First-principles data

r²SCAN ΔSCF predicts that an In atom (with a share of the trapped electrons; neighbours O at 2.14, 2.29 and 2.37 Å; H at 2.16 Å; nearest metal In at 2.96 Å; 1.62 Å from the defect) at an O vacancy holding one H (charge -1; as H on metal; the missing O was bonded to 3 In; nearest metals In at 1.6 Å, In at 2.1 Å, In at 2.2 Å, Ga at 2.9 Å and Ga at 3.5 Å) in InGaZnO4 quenched into the amorphous state at 3 K ps⁻¹ (remark: not checked against measurements; a learned potential made the glass; metals trap two of the electrons, and in HSE06 such forms are almost never as stable as charge +1; without the cell's charged background, about 0.2 eV higher per unit of positive charge) has an In 3d core-level shift (CLS) from the mean In binding energy in the pristine film of -0.37 eV. HSE06 ΔSCF on r²SCAN geometries predicts that an In atom (neighbours O at 2.11, 2.15, 2.25 and 2.31 Å; H at 1.80 Å; nearest metal Zn at 3.06 Å; 1.8 Å from the defect) at an O vacancy holding one H (charge -1; as H on metal; the missing O was bonded to 2 In and 1 Zn; nearest metals In at 1.9 Å, Zn at 2.1 Å, In at 2.2 Å, In at 3.2 Å and Zn at 3.6 Å) in a-InZnO (In:Zn = 1:1) (remark: not checked against measurements; a learned potential made the glass; the structure isn't a minimum in HSE06; it may ionize in a larger cell; metals trap two of the electrons, and in HSE06 such forms are almost never as stable as charge +1; without the cell's charged background, about 0.2 eV higher per unit of positive charge) has an In 3d core-level shift (CLS) from the mean In binding energy in the pristine film of 0.53 eV.